First-principles data

1. Pd₂AuSn (Fm3̄m, no. 225): r²SCAN+rVV10 DOS within ~0.2 eV of EF 0.357 states/eV per atom, average vF 10.20 10⁵ m/s
2. NS₂O (P1̄, no. 2), at 6 GPa: HSE06+D3(BJ) calculated minimum vertical band gap 3.007 eV